DFT results

Calculations on TiNbTc (space group Pnma) with r2SCAN yield a magnetic moment per atom of 0.00 μ_B/atom.
Calculations on EuCl₂·2H₂O (space group C2/c) with r2SCAN+D3 (remark: the magnetic order is undecided) yield a magnetic moment per atom of 0.78 μ_B/atom.